ReC2 [P6_3/mmc] was studied in DFT-LDA, where its mean density of states in a window of roughly ±0.2 eV centred on E_F equals 0.390 states/eV per atom.
Within RPBE, NiCu3 [Pmmm] is found to have a mean density of states in a window of roughly ±0.2 eV centred on E_F of 0.552 states/eV per atom and a mean Fermi speed of 4.463 10⁵ m/s.
MoAlB MAB phase [Cmcm] was studied in DFT-LDA, where its mean density of states in a window of roughly ±0.2 eV centred on E_F equals 0.230 states/eV per atom.
Hf2Au [I4/mmm] (+2.4% equibiaxial strain in (001), other strain components zero) was studied in DFT-LDA, where its mean density of states in a window of roughly ±0.2 eV centred on E_F equals 0.401 states/eV per atom and its mean Fermi speed equals 4.438 10⁵ m/s.